DFT results

With rev-vdW-DF2, we obtain for IrZr2 in I4/mcm a lowest zone-center optical phonon frequency (negative if imaginary) of 69.48 cm^-1.
With PBEsol+D3(BJ), we obtain for MgSe5Zn4 in I-4 (remark: doubtful: it includes the strain energy of another functional's geometry) a ΔEf of -0.70 eV atom⁻¹.
Calculations on MoSb4V in Cm with HSE06 yield a V/N of 20.6 Å³ per atom.
Calculations on InBPAs in Pmm2 with HSE06 (remark: doubtful: it includes the strain energy of another functional's geometry) yield a ΔEf of 0.07 eV atom⁻¹.
Calculations on AlIn4PSb4 in I-4m2 with PBEsol yield a ΔEf of -0.08 eV atom⁻¹.
With BLYP, we obtain for AgBaMg in P-6m2 a DOS near EF (about ±0.2 eV) of 0.658 states/eV per atom and a mean Fermi velocity ⟨vF⟩ of 5.469 10⁵ m/s.
With AM05, we obtain for BiNaO6Zr2 in Imm2 a hole effective mass mh* harmonically averaged over directions of 1.652 m_0.
Calculations on CuLaS3Sn in P2_1/m (fixed YCuSnS3 cell) with HSE06 yield a calculated smallest direct gap of 2.285 eV.
Calculations on Sr2AuO2F in R-3m with PBEsol yield a K0 of 57 GPa.
Calculations on GeSi3Sn6 in R3m (uniaxial strain ε = +1% along [11-20]) with PBEsol yield a calculated E_gap of 0.00 eV.
With AM05+SOC, we obtain for LaGa3Al in I4mm a DOS near EF (about ±0.2 eV) of 0.377 states/eV per atom.
With r2SCAN, we obtain for anti-K2NiF4-type Ca4OSb2 (fixed Ca4Bi2O cell) a calculated E_gap of 1.33 eV.
With HSEsol, we obtain for Cu2S4V in P-42m a DOS near EF (about ±0.4 eV) of 0.513 states/eV per atom.
With MACE-MPA-0+D3(BJ) (machine-learned potential), we obtain for H2SSc2Se in P-3m1 an isotropic shear modulus μ (Hill approximation) of 69.59 GPa, a VRH-averaged elastic modulus E of 171.6 GPa, an elastic modulus C11 of 204.7 GPa, an elastic modulus C12 of 67.98 GPa, an elastic modulus C13 of 54.07 GPa and an elastic modulus C33 of 203.4 GPa.
With r²SCAN+rVV10+SOC, we obtain for CaPb4S5 in I4/m a ΔEf of -0.99 eV atom⁻¹.
With r²SCAN+SOC, we obtain for Al2RhRu2Ti in Cmmm (uniaxial strain ε = +2.4% along [010]) a calculated E_gap of 0.00 eV.